Calculated properties

compound & space group & case & method & remark & d$_{min}$(Mo–O), q = +6 [Å] & d$_{min}$(Mo–O), q = +5 [Å] & d$_{min}$(Mo–O), q = +3 [Å] & d$_{min}$(Mo–O), q = +2 [Å] \\
\hline
orthorhombic MgZnO$_{2}$ & Pmc2$_{1}$ & Mo at an interstitial site, chemically ordered alloy & DD-RSH-CAM & this charge state isn't settled & 1.72 & 1.72 & 2.05 & 1.90 \\